Calculated properties

Within rev-vdW-DF2, the band of the bend of OH bonded to Si (mixed with the rock of CH3 bonded to N; antisymmetric N-C stretch of CH3 bonded to N; the highest in wavenumber of 3 such; one mode per cell) at the reacting site after the step O-H* + HfCp(NMe2)3 → O-Hf(C5H5)(NMe2)2* + HNMe2 on α-cristobalite SiO2(101) with 4.9 single silanols per nm² (1.6 nm² cell) (remark: not checked against measurements; the product may have lower forms) is found to have an IR intensity per cell from the dynamic dipole normal to the surface of 72 km/mol.